DFT results

| Formula | System | Theory | Remark | Quadrupole coupling C_Q of ¹⁷O [MHz] |
|---|---|---|---|---|
| non-crystalline InGaZnO4 formed by cooling at 3 kelvin per picosecond | O atom (bonded to 1 In and 3 Zn; 2.66 Å from the defect) at an O vacancy holding one H (charge -1; as H on metal; the missing O was bonded to 1 In, 1 Ga and 1 Zn; nearest metals In at 1.7 Å, Ga at 1.8 Å, Zn at 2.1 Å, Zn at 2.8 Å and Ga at 3.1 Å) | LAK on r2SCAN geometries | such values missed their lab check; a learned potential made the glass; metals trap two of the electrons, and in HSE06 such forms are almost never as stable as charge +1 | -2.69 |